Calculated properties

r²SCAN+rVV10 predicts that a regular Si–Si linkage near the (001) Si/SiO2 interface (model #2) (1.9 Å into the Si from interface 1, total charge 0, reaction: Si-Si + NH3 → Si-NH2 + H-Si) (remark: one path at one site in one model; an end point may not be fully relaxed; more than one step, with one saddle converged; not checked against measurements) has an energy of the transition state relative to the neutral site alone and NH3 in the gas of 1.71 eV.